Computed values

When an In_Zn center in ordered Mg2.5Zn0.5Ga (P63/mmc) (site fraction 1/6) is calculated with PBEsol, the substitution energy E_sub is 0.34 eV.
When a Sn_Al center in Pt3Al (Pm-3m) (site fraction 1/8) is calculated with MACE-MPA-0 (machine-learned potential), the substitution energy E_sub is 1.24 eV.
We ran PBEsol on a Li_Mg center in Mg2ScNi9 (R-3m) (site fraction 1/6) and found that its substitution energy E_sub is 0.62 eV.
We ran TM on a Pb_Si center in Ti5Si2Bi (Fmmm) (site fraction 1/8) (remark: doubtful: it includes the strain energy of another functional's geometry) and found that its substitution energy E_sub is 2.85 eV.
We ran LDA on Zr substituting for Zn in ZnTe (F-43m) (1 in 16) (remark: doubtful: it includes the strain energy of another functional's geometry) and found that its substitution energy E_sub is 1.53 eV.
When a Hf_Zr center in ZrPt6Sn (P4/mmm) (site fraction 1/4) is calculated with r²SCAN+SOC, the substitution energy E_sub is -0.17 eV.
We ran r²SCAN+rVV10 on Pd substituting for Ga in chalcopyrite CuGaTe2 (I-42d) (1 in 10) (remark: doubtful: it includes the strain energy of another functional's geometry) and found that its substitution energy E_sub is 1.21 eV.
When a Co_Al center in Y3AlO6 (Cmc21) (site fraction 1/4) is calculated with PBEsol (remark: doubtful: the cell isn't fully relaxed), the substitution energy E_sub is 5.83 eV.
When Hf substituting for Ti (7-fold site) in Ti5Se4 (I4/m) (1 in 15) is calculated with HSE06, the substitution energy E_sub is 0.32 eV.
We ran r²SCAN on a Mg_In center in Cu4In (C2/c) (site fraction 1/6) and found that its substitution energy E_sub is -0.12 eV.
When a P_Te center in Hf2Te3 (R-3) (site fraction 1/18) is calculated with r²SCAN, the substitution energy E_sub is -0.39 eV.
When a Pt_Pd center (next to 6 Cu and 8 Pd) in Pd7Cu4Ga (P-3m1) (site fraction 1/21) is calculated with PBEsol, the substitution energy E_sub is 0.01 eV.
When a Mo_Mn center in MnAg3Se4 (I-42m) (site fraction 1/4) is calculated with PBEsol, the substitution energy E_sub is -0.14 eV.
We ran PET-OMAD-S (machine-learned potential) on a Se_S center (next to 1 Ga and 3 Rh) in Rh5GaS8 (F222) (site fraction 1/16) (remark: doubtful) and found that its substitution energy E_sub is 0.36 eV.
We ran MS0 on Sn substituting for Pd in B2 MnPd (Pm-3m) (1 in 16) (remark: not the ground state; doubtful: it includes the strain energy of another functional's geometry) and found that its substitution energy E_sub is 1.05 eV.
When a Sb_Si center in NbNi9Si2 (P4/mmm) (site fraction 1/8) is calculated with r²SCAN, the substitution energy E_sub is 1.64 eV.
We ran PET-OMat-S (machine-learned potential) on a Se_Te center in PtTe (R-3m) (site fraction 1/26) (remark: doubtful: it includes the strain energy of another functional's geometry) and found that its substitution energy E_sub is 0.10 eV.
When Se substituting for Cl in Cs2PuCl6 (P-3m1) (1 in 18) is calculated with PBEsol, the substitution energy E_sub is 2.45 eV.
When a Bi_S center in stannite Ag2CdSnS4 (site fraction 1/16) is calculated with r²SCAN, the substitution energy E_sub is 1.97 eV.
We ran r²SCAN+D3(BJ)-ATM on a Hg_Ga center in ordered Ga0.25Al0.75P0.25As0.75 (Pmm2) (site fraction 1/4) (remark: doubtful) and found that its substitution energy E_sub is 1.97 eV.
We ran r²SCAN+rVV10 on a Zn_In center in ordered InP0.25As0.5Sb0.25 (I-42m) (site fraction 1/16) (remark: doubtful: it includes the strain energy of another functional's geometry) and found that its substitution energy E_sub is 0.68 eV.
We ran r²SCAN on a Te_As center (next to 1 Al and 3 Ga) in ordered Ga0.5Al0.5As0.25Sb0.75 (Pm) (site fraction 1/4) (remark: doubtful) and found that its substitution energy E_sub is 0.77 eV.
We ran PET-OMat-S (machine-learned potential) on a Sb_As center in aluminum arsenide (AlAs) (P42/mnm) (site fraction 1/16) and found that its substitution energy E_sub is 0.86 eV.
We ran MACE-MPA-0 (machine-learned potential) on a Sn_Si center in Ca2Pd6Si (R-3m) (site fraction 1/4) (remark: doubtful) and found that its substitution energy E_sub is 1.52 eV.
When V substituting for Te (site 2 of 2) in Ag2Te2O7 (Imma) (1 in 8) is calculated with PET-OMAD-S (machine-learned potential), the substitution energy E_sub is -5.36 eV.
When a Sb_As center in TeAsI (C2/m) (site fraction 1/12) is calculated with rVV10, the substitution energy E_sub is -0.30 eV.
We ran PBEsol on a Co_Sn center in pyrite-type tin dioxide (site fraction 1/8) (remark: doubtful) and found that its substitution energy E_sub is 3.70 eV.
When a Ga_Zn center in TiZnIn2 (P4/mmm) (site fraction 1/8) is calculated with r²SCAN+SOC, the substitution energy E_sub is 0.18 eV.
When Y substituting for Ti in geikielite (MgTiO3) (R-3) (1 in 8) is calculated with r²SCAN+rVV10 (remark: doubtful: it includes the strain energy of another functional's geometry), the substitution energy E_sub is 2.97 eV.
When a Cd_Al center (site 3 of 3) in FeCo6Al5 (C2/m) (site fraction 1/15) is calculated with HSE06 (remark: doubtful: it includes the strain energy of another functional's geometry), the substitution energy E_sub is 2.50 eV.
We ran HSE06 on an Ag_Ni center in MgNi2 (Fd-3m) (site fraction 1/16) and found that its substitution energy E_sub is 0.65 eV.
We ran r²SCAN on Ga substituting for Al (next to 4 Pt) in Pt2CuAl3 (P-4m2) (1 in 12) and found that its substitution energy E_sub is 0.49 eV.